{"formula": "Ba3AlO", "sg": "No. 221", "xc": "r²SCAN+rVV10", "ΔEf [eV per atom]": -1.24}
{"formula": "ordered Ba0.5Sr0.5Al2O4", "sg": "No. 1", "xc": "SevenNet-0+D3(BJ) (machine-learned potential)", "ΔEf [eV per atom]": -3.14}